With BEEF-vdW, we obtain for Ca3Pd15Bi2 (P6_3/mmc) a theoretical density of 9.73 g/cm³, an energy relative to competing phases of 20 meV per atom and a total DOS at the Fermi energy of 0.46 per eV per atom.
Calculations on CaNi8Al10 (P4/mmm) (no spin) with DFT (r2SCAN) yield a theoretical density of 4.79 g/cm³, a cohesive energy of the solid of 4.49 eV/atom and a total DOS at the Fermi energy of 0.458 per eV per atom.
Calculations on LiZn2VMoO8 (R3) with DFT (r2SCAN) yield a theoretical density of 3.55 g/cm³.
With DFT (r2SCAN), we obtain for MgWN2 (P63/mmc) a theoretical density of 9.92 g/cm³ and a cohesive energy of the solid of 5.80 eV/atom.
With r²SCAN+rVV10, we obtain for ordered HgTe0.5S0.5 (I-42d) a theoretical density of 7.80 g/cm³, an energy relative to competing phases of 35 meV per atom, a cohesive energy of the solid of 1.93 eV/atom and a total DOS at the Fermi energy of 0.00 per eV per atom.
Calculations on LiSr4GdAg6(AsO4)6 (P-1) with DFT (r2SCAN) yield a theoretical density of 5.42 g/cm³, an energy relative to competing phases of 60 meV per atom and a cohesive energy of the solid of 4.52 eV/atom.
Calculations on MgGa2GeO6 (R3) with DFT (r2SCAN) yield a theoretical density of 5.75 g/cm³, an energy relative to competing phases of 34 meV per atom and a cohesive energy of the solid of 5.02 eV/atom.
With DFT (r2SCAN), we obtain for MnNb3O4 (Pm-3n) a theoretical density of 6.75 g/cm³, an energy relative to competing phases of 98 meV per atom, a cohesive energy of the solid of 6.32 eV/atom and a total DOS at the Fermi energy of 0.22 per eV per atom.